Task: estimate the DFT (r2SCAN) result for Na4ZnAs2 (R-3m).
Answer: electron effective mass 0.19 m_e

Task: estimate the DFT (PBEsol) result for KSb (P21/c).
Answer: electron effective mass 0.39 m_e